crystal  space group  method  V/N [A^3/atom]
Na<sub>2</sub>ClBr  P-4m2, #115  PBEsol  32.1